First-principles data

Compound, Space group, Functional, Remark, Alloy formation enthalpy from the I-4m2 parent compounds ScAgCr2O8 and ScAgW2O8 [meV atom⁻¹]
Sc2Ag2Cr3WO16, P-4m2, MS0, doubtful: it includes the strain energy of another functional's geometry, -18.90